Crystal	Space group	System	Functional	Remark	Result
aluminum nitride	-	O substitutional on N adjacent to a Ti substitutional on Al, charge -1, spin 3/2, about C1 symmetry	PBEsol on HSE06 geometries	-	spin population summed over all Al atoms 0.64 electrons; spin population summed over all N atoms 0.47 electrons; spin population summed over all O atoms 0.13 electrons; spin population summed over all Ti atoms 1.76 electrons
4H-silicon carbide	-	Al substitutional on Si adjacent to a Sc substitutional on Si, 4H polytype, charge -1, spin 1/2, on the hexagonal site of Si and the quasi-cubic site of Si, about Cs symmetry	DD-PBE0 on HSE06 geometries	-	spin population summed over all Al atoms 0.01 electrons; spin population summed over all C atoms 0.85 electrons; spin population summed over all Sc atoms 0.10 electrons; spin population summed over all Si atoms 0.04 electrons
hexagonal lanthana	P3̄m1, no. 164	Al substitutional on La adjacent to a Zr substitutional on La, charge 0, spin 1/2, about Cs symmetry	DD-PBE0 on HSE06 geometries	this charge is never the stable one	spin population summed over all Al atoms 0.01 electrons; spin population summed over all La atoms 0.17 electrons; spin population summed over all O atoms 0.36 electrons; spin population summed over all Zr atoms 0.46 electrons
HZO	Pc, no. 7	Al substitutional on Zr adjacent to a F substitutional on O, polar orthorhombic phase, Hf and Zr in alternate (001) planes, charge -1, spin 1/2, on the O site with 1 Hf and 2 Zr at a mean 2.11 Å, about C1 symmetry	PBEsol on HSE06 geometries	-	spin population summed over all Al atoms 0.00 electrons; spin population summed over all F atoms 0.05 electrons; spin population summed over all Hf atoms 0.19 electrons; spin population summed over all O atoms 0.29 electrons; spin population summed over all Zr atoms 0.48 electrons
alpha-Al2O3	R-3c	La on Al's site next to Zr on Al's site, charge +2, spin 1/2, about C1 symmetry	HSE06	-	spin population summed over all Al atoms -0.02 electrons; spin population summed over all La atoms 0.03 electrons; spin population summed over all O atoms 0.99 electrons; spin population summed over all Zr atoms 0.00 electrons
rutile GeO2	P42/mnm	Al on Ge's site next to Ga on Ge's site, charge 0, spin 1, about Cs symmetry	r²SCAN on HSE06 geometries	-	spin population summed over all Al atoms -0.01 electrons; spin population summed over all Ga atoms -0.01 electrons; spin population summed over all Ge atoms -0.05 electrons; spin population summed over all O atoms 2.07 electrons
monoclinic zirconium dioxide	P2₁/c, no. 14	Al substitutional on Zr adjacent to an Y substitutional on Zr, charge -1, spin 1/2, about C1 symmetry	HSE06	this charge is never the stable one	spin population summed over all Al atoms -0.01 electrons; spin population summed over all O atoms 1.02 electrons; spin population summed over all Y atoms 0.01 electrons; spin population summed over all Zr atoms -0.03 electrons